DFT results

| formula | space group | functional | formation energy [eV per atom] | measured |
|---|---|---|---|---|
| Ni3B | Pnma | r2SCAN+rVV10 | -0.25 | formation enthalpy = -88.9 kJ/mol, or -0.23 eV/atom (orthorhombic, 298 K) |
| triclinic MgNb₈O₃₂Y₇ | P1, No. 1 | r2SCANh | -3.35 | - |
| orthorhombic LaRhZn | Pnma, No. 62 | r2SCAN | -0.70 | - |
| Ca16Cr15TaO48 | P-1 | r2SCAN+U | -2.71 | - |
| LiNbO3-type MgO₃Sn | - | HSE06 | -2.13 | - |
| Pd5SnSe2 | I4/mmm | r2SCAN+rVV10 | -0.42 | - |
| Ba2MgCl6 | P21/c | r2SCAN+rVV10 | -2.76 | - |
| triclinic BBi₈Ir₇O₃₂ | P1, No. 1 | r2SCANh | -1.02 | - |
| orthorhombic Ni₅Si₃Y | Pnma, No. 62 | r2SCAN | -0.71 | - |
| orthorhombic Ir₂S₂Sc₇ | Imm2, No. 44 | r2SCAN | -1.23 | - |
| monoclinic Ga₃Pd₇ | C2/m, No. 12 | r2SCAN | -0.59 | - |
| tetragonal AlGa₃P₄ | I4̄2m, No. 121 | r2SCAN+rVV10 | -0.56 | - |